compound  symmetry  system  method  remark  result
the reaction CHC(O)O* → CO2* + CH* on Ir(111)  -  -  r²SCAN+rVV10//rev-vdW-DF2  the same calculation in rev-vdW-DF2 missed its lab check  activation barrier relative to the adsorbed reactant 0.59 eV
reaction of HF with Si(OH)F$_2$–OSi(OH)$_3$ (model compound for SiO$_2$) that cleaves the Si–O linkage in aqueous solution  -  extra explicit waters: 3, etchant: 1 M, mechanism: associative  r²SCAN-D4/SMD//B3LYP-D4  this method missed its lab check  relative Gibbs energy of the pre-reactive complex (25 °C, separated reactants as zero) -1.9 kJ mol⁻¹; Gibbs free energy of the first transition state (Si-F bond formation) relative to the separated reactants at 25 °C 24.2 kJ mol⁻¹; relative free energy ΔG of the adduct IM1 at 25 °C (separated reactants taken as zero) -0.2 kJ mol⁻¹; Gibbs energy ΔG of transition state 2 (transfer of hydrogen) relative to the infinitely separated reactants at 25 °C 18.5 kJ mol⁻¹; relative Gibbs energy of the adduct INT2 (25 °C, separated reactants as zero) 19.2 kJ mol⁻¹; free energy of the product complex with respect to the isolated reactants at 25 °C 9.6 kJ mol⁻¹
adsorbed SiF on the Co/Si-terminated (110) surface of CoSi$_2$  -  supercell area of 1.21 nm²  RPBE//rev-vdW-DF2  not checked against measurements  average formation energy ΔE$_{form}$ per adsorbed species at 0.8 adsorbates/nm², with gaseous HF, SiH$_4$ and H$_2$ as references -1.65 eV; average formation energy ΔE$_{form}$ per adsorbed species at 2.5 adsorbates/nm², with gaseous HF, SiH$_4$ and H$_2$ as references -1.52 eV; average formation energy ΔE$_{form}$ per adsorbed species at 4.9 adsorbates/nm², with gaseous HF, SiH$_4$ and H$_2$ as references -1.44 eV; average formation energy ΔE$_{form}$ per adsorbed species at 7.4 adsorbates/nm², with gaseous HF, SiH$_4$ and H$_2$ as references -1.43 eV; average formation energy ΔE$_{form}$ per adsorbed species at 9.9 adsorbates/nm², with gaseous HF, SiH$_4$ and H$_2$ as references -1.30 eV; average formation energy ΔE$_{form}$ per adsorbed species at 10.7 adsorbates/nm², with gaseous HF, SiH$_4$ and H$_2$ as references -1.16 eV
conversion of Mo(NH)(OH)* and H* to Mo(NH)* and H$_2$O* on the mixed Mo–N termination of β-Mo$_2$N(001)  -  -  harmonic transition-state theory on rev-vdW-DF2  this method missed its lab check on barriers; the program warned about an electronic state; probably too high; only an estimate, as no saddle converged  base-10 logarithm of the per-site reverse rate constant in s⁻¹ at 300 °C and unit coverages 7.8
aqueous cleavage of the Ti-N bond of Ti(NH2)3-NHTi(NH2)3 (a cluster model of a nitrogen-rich nitride of Ti) by OH⁻  -  3 more waters included explicitly, 1 mol dm⁻³ etchant, proceeds by hydrolysis  ωB97M-V/SMD//B3LYP-D4  this method missed its lab check; the metal has fewer neighbors than in many solids, so may react far more easily than its film; the metal may hold too few waters; ωB97M-V's barriers on metals are below measured ones; forms with a further bridge, which can be much lower, were left out  ΔG‡ at 25 °C (maximum rise in G from the reactants or any prior minimum) 31.2 kJ mol⁻¹; log10(k$_{Eyring}$/s⁻¹) per bond at 25 °C with 1 mol/L etchant 7.3
bare NiAl(110)  -  surface Ni atom (bonded to 6 Al and 3 Ni, and to C of the adsorbate; 0.1 Å below the adsorbate-free surface's top heavy atom; one of 2 alike) beside reacted CF (split into C (on Al and Ni) and F (on Al)), coverage 1.08 per nm²  PBEsol ΔSCF on r²SCAN+rVV10 geometries  its lab check passed, but had no case like this; other products may be lower  Ni 2p3/2 core-level binding energy (CLBE, Fermi-level reference, aligned to one measured peak) 853.03 eV; Ni 2p3/2 chemical shift referenced to the substrate's own Ni 2p3/2 line 0.16 eV
amorphous Ta$_2$O$_5$ film surface with an areal OH density of 4.7/nm²  -  Mo(C6H6)2 adsorbed, surface cell area 1.27 nm²  r²SCAN+rVV10  not checked against measurements; a structure isn't fully relaxed; one patch of a glass that a learned potential made; the slab has a lower form  molecular ΔE$_{ads}$ (negative for binding) -1.20 eV
reaction Ru(dmpd)2* + O* → Ru(CH3C(CH)CHC(CH2)CH3)(dmpd)* + OH* on Ru(0001)  -  dmpd: 2,4-dimethylpentadienyl  harmonic transition-state theory on RPBE//rev-vdW-DF2  a lower path, on which other bonds change too, may exist  200 °C forward rate constant per site at unit coverages, log10(k/s⁻¹) -2.3; 300 °C forward rate constant per site at unit coverages, log10(k/s⁻¹) 0.5; 400 °C forward rate constant per site at unit coverages, log10(k/s⁻¹) 2.4; base-10 logarithm of the per-site reverse rate constant in s⁻¹ at 300 °C and unit coverages -10.2
Al(C$_2$H$_5$)$_2$(CH$_3$)(a) → Al(C$_2$H$_5$)$_2$(a) + CH$_3$(a) at the Al-terminated Al$_3$Ti(110) surface  -  -  RPBE//rev-vdW-DF2  this method puts whole depositions too far uphill  energy of reaction with all species adsorbed separately -0.34 eV
α-cristobalite SiO$_2$(101) with 4.9 Q3 silanols (single Si-OH) per nm²  -  reaction O-SiHCl2* + H2O → O-SiHCl(OH)* + HCl (co-reactant's ligand exchange; following O-H* + SiHCl3 → O-SiHCl2* + HCl; the grafted Si is bonded to one O of the surface), 1.63 nm² supercell  r²SCAN+rVV10  the saddle covers only part of the step  transition-state interatomic distance of the Si–O bond made in the reaction 2.43 angstrom; transition-state interatomic distance of the H–O bond made in the reaction 1.90 angstrom; transition-state interatomic distance of the H–Cl bond made in the reaction 2.94 angstrom; R(O-H) in the transition-state geometry, shorter of the two bonds broken 0.96 angstrom; R(O-H) in the transition-state geometry, longer of the two bonds broken 0.97 angstrom; R(Si-Cl) in the transition-state geometry, bond broken 2.09 angstrom
gaseous GaH2(SMe)  -  name: dihydrido(methanethiolato)gallium  B2GP-PLYP-D3(BJ)//ωB97X-D3(BJ)  not checked against measurements  vertical ionization energy 9.25 eV; adiabatic ionisation energy 8.81 eV; electron affinity (adiabatic) 0.33 eV; vertical detachment energy (VDE) of the anion 1.18 eV
Si(OH)$_3$-NH$_2$ + H$_3$O⁺ acid hydrolysis reaction in water (Si–N cleavage, silicon nitride cluster model)  -  extra explicit waters: 3, etchant: 1 M, mechanism: associative  PBE0-D3(BJ)/SMD//B3LYP-D4  this method missed its lab check; in ωB97M-V/SMD it lies below a neighboring minimum, so is no barrier from that side  Gibbs energy ΔG of transition state 2 (transfer of hydrogen) relative to the infinitely separated reactants at 25 °C -8.0 kJ mol⁻¹
HfCp(NMe2)3 adsorbed on fluorinated monoclinic HfO2(-111), with 18.3 F per nm²  -  adsorbed without dissociation, 0.76/nm²  r²SCAN+rVV10  not checked against measurements; the surface is metastable, as it has a lower form; a bond of the surface opens  adsorption energy (negative if bound) -1.85 eV
α-Al2O3  R-3c  interstitial N, in its lowest form at each charge  DD-r²SCAN  the same atoms are lower as another defect; a doubtful state; not checked against measurements  lowest eigenvalue of the elastic dipole tensor in charge state -3, with the Fermi level at the VBM (positive for lattice expansion) 9.0 eV; middle principal elastic dipole moment at charge -3, Fermi level at VBM (sign convention: positive expands the crystal) 40.5 eV; P$_1$ in the -3 charge state for E$_F$ = E$_v$ (elastic dipole principal values ordered P$_1$ ≥ P$_2$ ≥ P$_3$, positive for dilatation of the crystal) 45.0 eV
CH$_3$OH* dissociation to CH$_2$OH* and H* on the PhEt-covered Mo(110) surface (1.7 PhEt/nm²)  -  1.75 nm² cell, PhEt: ethylbenzene  harmonic transition-state theory on RPBE//rev-vdW-DF2  the search may have missed a lower arrangement of the layer  base-10 logarithm of the per-site reverse rate constant in s⁻¹ at 300 °C and unit coverages 2.4
gaseous Zr(OH)3  -  name: trihydroxozirconium  B2GP-PLYP-D3(BJ)//ωB97X-D3(BJ)  not checked against measurements  vertical ionization energy 6.52 eV; adiabatic ionisation energy 6.35 eV; vertical EA 0.19 eV; electron affinity (adiabatic) 0.28 eV; vertical detachment energy (VDE) of the anion 0.79 eV
bare (001) face of TiSi$_2$ in the C54 structure (Strukturbericht notation)  -  full inhibitor layer of acetylacetone (enol) (bound by Hacac → C5H7O2* + H*), supercell area 1.57 nm², surface density 2.6 molecules per nm²  rev-vdW-DF2//r²SCAN+rVV10  r2SCAN+rVV10 missed its lab check on layers' densities and losses; the slab has a lower form  mean reaction energy per molecule -2.73 eV; reaction energy for reinstating the most weakly bound molecule in the layer -2.70 eV
interstitial Cd in organosilicate glass (SiCOH) with CH$_2$ making up a quarter of the inter-silicon bridges  -  total charge 0, sample mean over the set of cells  PBEsol on r²SCAN geometries  not checked against measurements; the glass is a bond-switching model; a saddle is unconfirmed  barrier for 10 Å migration out of its deepest site 0.91 eV
the aqueous cleavage of the Si-Si bond of Si(SiH3)2(OH)-SiH3 (a cluster model of silicon) by NH3  -  3 further explicit waters, etchant at 1 mol/L, direct path with no adduct  ωB97M-V/SMD//B3LYP-D4  this method missed its lab check  ΔE$_{elec}$ of the reactant complex vs. separated reactants -40.2 kJ mol⁻¹; electronic energy of the first transition state relative to the separated reactants (Si-N forms and Si-Si breaks) 46.0 kJ/mol; electronic energy of the post-cleavage intermediate (new group on the central atom) minus the sum of the electronic energies of the isolated reactants 43.5 kJ mol⁻¹; TS2 electronic energy (H transfer, vs. free reactants) 53.7 kJ mol⁻¹; electronic energy of the post-reactive complex measured from the reactants at infinite separation -98.0 kJ mol⁻¹
gas-phase ion-pair formation e⁻ + SnCl2(OMe2) → SnCl(OMe2)⁺ + Cl⁻ + e⁻  -  -  r²SCAN-D4//ωB97X-D3(BJ)  not checked against measurements  0 K thermochemical limit for the reaction 6.68 eV
NiSi  Pnma  V_Si–H complex, H coordinated by 3 Ni  r2SCAN  not checked against measurements  interstitial H–vacancy binding energy without zero-point correction (positive = attractive) 1.28 eV; interstitial H–vacancy binding energy including zero-point energy (positive = attractive) 1.28 eV
gaseous RhF2  -  -  ωB97M-V//PBE0-D3(BJ)  -  spin multiplicity 2S+1 of the electronic ground state 4
a free-standing (101) film of 8 cation layers cut from polar orthorhombic (Pca21) Hf0.5Zr0.5O2  -  polar axis c, Hf and Zr in alternate planes, with 3 H2O taken up on each face and 1 × (H⁺ taken off on the positive face and H⁺ added on the negative face) per 37 Å² cell  LDA on r²SCAN+rVV10 geometries  not checked against measurements; some molecules are loosely bound and turn easily; sensitive to the arrangement of H  vacuum level (VL) offset of the +P face with respect to the −P face -0.47 eV
diamond cubic Si  Fd$\bar{3}$m  O$_\text{i}$–V$_\text{Si}$ pair, charge +1, spin 1/2, about C2v symmetry, nucleus: Si with 4 Si at 2.35 to 2.38 Å, 3.63 Å from the atom with the most spin, mean of 2 alike  r²SCAN on HSE06 geometries  -  Voronoi atomic spin population ρ 0.015 electrons